Calculated properties

formula & symmetry & case & method & remark & result \\
\hline
tetragonal rutile SnO$_2$ & - & (F$_{\mathrm{O}}$ + Ga$_{\mathrm{Sn}}$) complex, charge +1, spin 1/2, about Cs symmetry, nucleus: Sn with 6 O at 2.02 to 2.21 Å, 2.21 Å from the atom with the most spin & DFT-HSE06 & the isotropic part lacks core polarization & a$_{iso}$(¹¹⁹Sn) 109 MHz; axial component b of the tin-119 hyperfine tensor (A∥ = A$_{iso}$ + 2b) 6.11 MHz \\
AlN(10-10) fully terminated with OH on the top Al atoms and H on the top N atoms, one per atom & - & recoil ejection of Al from the surface, outward normal impulse on the aluminum atom, bound to the surface via 4 nitrogen neighbors and recessed 3.09 Å from the highest atom, recoil energy 24.74 eV, one trajectory in a 0.93 nm² cell at 0 K & r2SCAN molecular dynamics & - & Al restoring force (t = 33.95 fs) 3.44 eV/Å; Al restoring force (t = 40.93 fs) 2.04 eV/Å; Al restoring force (t = 48.95 fs) 2.81 eV/Å; Al restoring force (t = 57.21 fs) 3.03 eV/Å; Al restoring force (t = 68.11 fs) 2.40 eV/Å; Al restoring force (t = 81.44 fs) 0.93 eV/Å \\
amorphous Ga-Zn oxide (Ga:Zn = 1:5) & - & Zn atom (bonded to 4 O at 1.96 to 2.03 Å), defect-free, quenched sample 5 & DFT-r2SCAN & such values missed their lab check; a learned potential made the glass & electric quadrupole interaction constant C_Q(⁶⁷Zn) 16.7 MHz; η (EFG) 0.23 \\
low-density amorphous InGaZnO$_4$ (5.24 g/cm³) & - & Ga atom (neighbours O at 1.84, 1.86 and 1.96 Å; nearest metal Zn at 2.74 Å; 1.85 Å from the defect) with the most spin in its sphere at an O vacancy holding one H (charge 0; as H on metal; the missing O was bonded to 2 Ga and 1 Zn; nearest metals Zn at 1.6 Å, Ga at 1.9 Å, Ga at 2.7 Å, Zn at 2.8 Å and Zn at 3.6 Å) & DFT-r2SCAN & not checked against measurements; a learned potential made the glass; this method's Ga and In couplings were 30 to 70% too small in two measured radicals; the isotropic part lacks core polarization; this form is never the stable one in HSE06 & isotropic average Tr(A)/3 of the ⁶⁹Ga hyperfine tensor 2602 MHz; principal value of A(⁶⁹Ga) with the smallest magnitude 2522 MHz; ⁶⁹Ga hyperfine coupling A$_{yy}$ (intermediate-magnitude principal value) 2523 MHz; principal ⁶⁹Ga HFCC (largest in magnitude) 2762 MHz \\
the gas-phase ion-pair formation e⁻ + SnEt4 → SnEt3⁺ + C2H5⁻ + e⁻ & - & - & CCSD(T)//ωB97X-D3(BJ) & not checked against measurements & thermochemical onset at 0 K 9.21 eV \\
amorphous indium gallium zinc oxide with an atomic ratio of In:Ga:Zn = 10:1:1 & - & H atom (of a hydroxyl; nearest O at 0.987 and 1.74 Å; its O has In at 2.12 Å (which has 5 O), Zn at 2.17 Å (4 O), In at 2.35 Å (6 O)) at interstitial H (charge -1; as a hydroxyl; nearest metals In at 2.3 Å, Zn at 2.4 Å, In at 2.5 Å, In at 2.7 Å and In at 2.9 Å) & DFT-r2SCAN & such values missed their lab check, which had only other elements; a learned potential made the glass; it may ionize in a larger cell; metals trap two of the electrons, and in HSE06 such forms are almost never as stable as charge +1; includes a lasting rearrangement of the glass & ²H quadrupole coupling constant C_Q 0.224 MHz; η (EFG) 0.01 \\
oxygen atom transfer between Pt(CH$_3$)$_2$(CO)$_2$ and N$_2$O to give PtO(CH$_3$)$_2$(CO)$_2$ and N$_2$ in the gas phase & - & - & CCSD(T)//ωB97X-D3(BJ) & the same calculation in ωB97M-V missed its lab check on transition metals' reaction enthalpies; a species has a lower, rearranged form & enthalpy of reaction at 298 K 22.6 kJ mol⁻¹ \\
transition state of the gas-phase silylation Pt(CH3)2(cod) + SiH2Cl2 → Pt(SiHCl2)(CH3)(cod) + CH4 & - & singlet path, step 1 of 2; cod: 1,5-cyclooctadiene & ωB97X-D3(BJ) & - & separation of the hydrogen and carbon atoms between which the reaction forms a bond 2.66 Å; hydrogen-carbon bond order from Mayer analysis for the bond that the reaction forms 0.00 \\
hydroxylated (111) surface of bixbyite-type In$_2$O$_3$ with a bridging OH coverage of 3.4 nm⁻² & - & surface In atom (bonded to 5 O; 1.5 Å below the adsorbate-free surface's top heavy atom) beside the adsorbed product of the step O-GaEt2* + H2O → O-GaEt(OH)* + C2H6 (earlier: GaEt3 binds at O-H and loses Et as C2H6), adsorbed at an areal density of 0.56/nm² & r2SCAN+rVV10 & the product may have lower forms & shortest In–O bond 2.09 Å; largest bonded In–O distance 2.28 Å \\
tetragonal (P42/nmc) ZrO2 with Ge on 6.25% of the cation sites and Sn on 6.25% of the cation sites & - & stress-free, one quasi-random Zr28Ge2Sn2O64 cell & r2SCAN+rVV10 & - & average QTAIM atomic charge of Ge 2.50 e; average QTAIM atomic charge of Zr 2.70 e; average QTAIM atomic charge of Sn 2.60 e; average QTAIM atomic charge of O -1.34 e \\
monoclinic ZrO2 & P21/c & C on O's site next to Y on Zr's site, charge +2, spin 1/2, on the O site with 3 Zr at a mean 2.09 Å, about C1 symmetry, nucleus: Zr with 7 O at 2.10 to 2.23 Å, 2.93 Å from the atom with the most spin & DD-PBE0 on HSE06 geometries & the isotropic part is numerically unsure by about 3 MHz; the isotropic part lacks core polarization & ⁹¹Zr isotropic hyperfine coupling constant -10.2 MHz \\
SiO$_2$/Si(001) (biaxial strain: 1.5%, compressive) & - & Si atom (bonded to 4 O at 1.61 to 1.62 Å; bonded to the added O; 3.4 Å into the amorphous SiO2 from the interface) at interstitial O (charge -1; spin moment 1 μB; 4.1 Å into the amorphous SiO2 from the interface) in a stack & PBEsol ΔSCF on HSE06 geometries & atoms' shifts narrowly missed their lab check; one small model of the interface; includes a wider rearrangement of the stack; atoms move off their sites; a lower structure may be missing; the frozen core made Si's shifts 12% too large in test molecules; includes this model's interface dipole; not converged with the cell's size & Si 2p binding energy shift due to initial-state effects, relative to the line averaged over the silicon interior before the defect is introduced 1.12 eV \\
Mo$_3$Si & Pm-3n, cubic & randomly distributed O interstitials, N$_{defects}$/N$_{sites}$ = 12.0/100, static ions, directional average & LDA + Kubo-Greenwood on PBEsol geometries & not checked against measurements; the interstitials may not be on their most stable site; another site could change it twofold or more & ρ$_{res}$ 108 uOhm cm; concentration-normalised residual resistivity of the defects 9.0 μΩ cm per % of sites \\
ScAl & Pm-3m, cubic & freestanding 1.85 nm thick membrane with (111) surface orientation, made, 19-layer slab, Al-terminated on both sides & PBEsol on rescaled r2SCAN geometries & - & electronic density of states at the Fermi energy, N(E$_F$) 0.473 states/(eV atom) \\
surface step MeCp* + O* → cyclo[C(CH$_2$)CHCHCHCH]* + OH* on Ir(100) & - & - & rev-vdW-DF2 & not checked against measurements & reaction energy E$_{rxn}$, non-interacting separate adsorbates -0.47 eV \\
gaseous ZrCl4(NCMe) & - & name: (acetonitrile)tetrachlorozirconium & CCSD(T)//ωB97X-D3(BJ) & not checked against measurements; the ion may have a lower form & AEA (anion rearranges) 1.36 eV \\
alpha-cristobalite SiO$_2$ (101) surface carrying 4.9 × 10¹⁴ single silanols/cm² & - & band of the antisymmetric Si-O stretch of O bonded to Mg and two Si (mixed with the bend of OH bonded to Si; 2 modes per cell) at the reacting site before the step Mg-O-H* + HfCl4 → Mg-O-HfCl3* + HCl (earlier: MgCp2 binds at O-H and loses Cp as CpH, then H2O replaces the grafted group's Cp with OH, releasing CpH), A$_{cell}$ = 1.6 nm² & r2SCAN+rVV10 & not checked against measurements; other bonds also changed, which the equation doesn't show & IR intensity per cell with the field normal to the surface 39 km/mol \\
OsSi & Pm-3m, cubic & freestanding 0.83 nm thick membrane with (110) surface orientation, made, conduction along [001] at 300 K, 4 atomic planes thick & PBEsol on rescaled r2SCAN geometries & not checked against measurements & ballistic conductance per unit width 8.22 G₀/nm; area-normalized ballistic conductance 0.767 ×10¹⁵ S/m²; conductance per unit cross section relative to bulk in the ballistic limit 1.72; σ/σ$_{bulk}$ (same constant τ) 1.01 \\
pristine W(110) slab & - & band of the W-O stretch of O bonded to C and W (mixed with the symmetric W-C stretch of C bonded to Mo, O and three W; 2 modes per cell) at the reacting site after the step Mo(CO)6 → Mo(CO)5* + CO*, A$_{cell}$ = 1.1 nm² & r2SCAN+rVV10 & such values missed their lab check in r2SCAN+rVV10; the product may have lower forms & harmonic vibrational frequency (intensity-weighted average) 366 cm-1 \\
amorphous indium gallium zinc oxide with an atomic ratio of In:Ga:Zn = 3:1:1 & - & In atom (bonded to 5 O; 3.57 Å from the defect) at an O vacancy holding two H (charge 0; as two H on metals; the missing O was bonded to 1 In and 2 Ga; nearest metals Ga at 2.0 Å, Ga at 2.2 Å, In at 2.7 Å, In at 3.4 Å and In at 3.6 Å) & DFT-r2SCAN & not checked against measurements; a learned potential made the glass; with the core hole its sign may differ & initial-state ΔBE(In 1s) vs. the In mean in the defect-free film -0.24 eV; initial-state indium 1s core-electron binding energy minus that of the same atom without the defect 0.13 eV \\
pristine copper (111) substrate & - & N atom (bonded to 2 C and Zr, and to Cu of the surface; one of 2 alike) of intact adsorbed Zr(NEtMe)4, adsorbed at an areal density of 0.67/nm² & RPBE ΔSCF on r2SCAN+rVV10 geometries & its lab check passed, but had no case like this & E$_B$(N 1s) (E$_F$ = 0, calibrated to one experimental line) 398.10 eV \\
non-crystalline GeS$_2$ & - & one CO molecule, lowest-energy site in one cell, centered 3.04 Å from the nearest atom of the pristine glass, shortest contact O–S 3.13 Å & r2SCAN on r2SCAN+rVV10 geometries & not checked against measurements; a learned potential made the glass & solution energy E$_{sol}$ (gas-phase reference, negative = bound) 0.08 eV \\
pristine (110) facet of Mo & - & ordered monolayer of the phosphonic acid C6H2F5O3P (R-PO(OH)2 → RPO3H* + ½ H2, R = pentafluorophenyl), grafting density 4.09 molecules/nm², 2 per simulation cell & r2SCAN+rVV10 on rev-vdW-DF2 geometries & this kind of calculation missed its lab check; such changes were mostly too negative & work function change upon coating -0.93 eV \\
bare monoclinic HfO2(-111) & - & O atom (in C3H5O2; bonded to C, and to Hf of the surface; one of 2 alike) of reacted EtCOOH (split into C3H5O2 (on Hf) and H (on O)), coverage 0.76 per nm² & r2SCAN+rVV10 & other products may be lower & O–C bond length 1.26 Å; length of the O-Hf bond to the substrate 2.16 Å; perpendicular height above the outermost heavy atom of the adsorbate-free substrate 0.9 Å \\
reaction MoH2Cp2* → MoHCp2* + H* on Si-terminated tetragonal MoSi2(112) precovered with 7.3 H per nm² & - & lateral cell area: 1.65 nm² & r2SCAN+rVV10//rev-vdW-DF2 & the same calculation in rev-vdW-DF2 missed its lab check on clean surfaces' barriers; the surface itself rearranges; the clean surface was searched harder than the layer; the clean surface's value is doubtful & ΔE$_{TS}$ relative to the clean surface (gas-phase reference for both) 0.20 eV \\
Si–Si bond rupture in aqueous medium with F⁻ as the etching species (silicon represented by the cluster Si(SiH$_3$)F$_2$–SiH$_3$) & - & extra explicit waters: 2, etchant: 1 M, mechanism: associative & ωB97M-V/SMD//B3LYP-D4 & this method missed its lab check & G$_{rel}$ of the product complex (25 °C, reference: infinitely separated reactants) -145.2 kJ mol⁻¹ \\
fluorinated wurtzite ZnO(0001), with 5.6 bridging F per nm² & - & surface Zn atom (bonded to 3 O, and to Cl of the adsorbate; 1.1 Å below the adsorbate-free surface's top heavy atom; one of 3 alike) beside reacted SiMe3Cl (split into C3H9FSi (with F from the slab, with no bond to the surface) and Cl (on Zn)), coverage 0.92 per nm² & r2SCAN ΔSCF on r2SCAN+rVV10 geometries & its lab check passed, but had no case like this; the slab has an unscreened polarization field; the slab's own field lowers the top's lines by roughly 0.2 eV against the substrate's; other products may be lower & Zn 2p3/2 chemical shift referenced to the substrate's own Zn 2p3/2 line 0.57 eV; initial-state contribution to the Zn 2p3/2 core-level shift relative to the substrate peak 0.23 eV \\
β-Si$_3$N$_4$ & - & (Mg$_{\mathrm{Si}}$ + Mg$_{\mathrm{Si}}$) complex, most stable geometry for each charge state & DFT-HSE06 & not checked against measurements & relaxation volume in charge state -2 with the Fermi level at the valence band maximum 15.4 Å³; charge-state -2 relaxation volume, Fermi level pinned to the conduction band edge 11.0 Å³; ∂E^f/∂ε$_{biax}$, (001) plane, tensile ε > 0, q = -2, E$_F$ = VBM -444 meV/%; lowest slope of formation energy vs. tensile strain among defect orientations, uniaxial stress along [100], charge -2, Fermi level at the valence band maximum -187 meV/%; max ∂E$_{form}$/∂ε for [100] uniaxial stress, tension positive, maximum taken over orientations, charge state q = -2, ε$_F$ = VBM -91 meV/% \\
amorphous Si$_2$N$_2$O with surface concentrations [NH$_2$] = 1.7 nm⁻², [OH] = 3.4 nm⁻² and [NH] = 3.4 nm⁻² & - & etch step (*N)(*O)2SiF + HF(g) + H2O(g) → (*N)(*O)SiF2 + *OH + H2O(g) (HF breaking the Si-O back bond, with H2O as the proton's relay), initial Si coordination: F 1.59, O 1.62, O 1.62, N 1.70 Å, 1.62 Å bond broken, cell area 1.18 nm² & HSE06-D3(BJ)//r2SCAN+rVV10 & not checked against measurements; one patch of a glass that a learned potential made; one site of one small amorphous model; the surface is metastable, as it has a lower form & total binding energy of the two coadsorbed reactants relative to the free molecules and surface (negative if bound) -1.44 eV; rxn energy (sep. reactants → sep. products, best site found) -0.35 eV \\
cleavage of the Si–O bond in the Sn silicate model cluster SiF$_3$-OSn(OH)$_3$ by aqueous HF$_2$⁻ & - & extra explicit waters: 3, etchant: 1 M, mechanism: associative & PBE0-D3(BJ)/SMD//B3LYP-D4 & this method missed its lab check; another path, with a much lower barrier, may be taken instead; the metal has fewer neighbors than in many solids, so may react far more easily than its film; the metal may hold too few waters; forms with a further bridge, which can be much lower, were left out & Δ‡G at 25 °C (greatest increase from the reactants or any preceding local minimum) 25.2 kJ mol⁻¹; log10 of the Eyring rate constant per bond (s⁻¹) at 25 °C and 1 M etchant 8.4 \\
TiO–CH$_3$CH(CH$_3$)O bond cleavage in adsorbed TiO(CH$_3$CH(CH$_3$)O), leaving TiO* and CH$_3$CH(CH$_3$)O*, on the N/Ti-terminated (100) surface of TiN & - & - & rev-vdW-DF2 & - & r(Ti···O) of the scissile bond in the transition structure 3.62 Å; modulus of the imaginary harmonic frequency of the transition structure on a rigid slab 41 cm-1; Bader charge on the adsorbate in the transition state (net) -0.63 e; ΔE$_{ZPE}$‡ for the forward reaction -0.03 eV \\
H_O (one H on an O site) in amorphous In-Ga-Sn oxide with In:Ga:Sn = 1:1:1 & - & E$_F$ at the conduction band edge, referenced to half the total energies of O$_2$ and H$_2$ & HSE06 (relaxed in HSE06) & a learned potential made the glass; not checked against measurements; some of its traps are shallow in r2SCAN, and may ionise in a larger cell; at some sites another trap is over 1 eV lower & standard deviation of the formation energy over sites, charge state -1 0.55 eV \\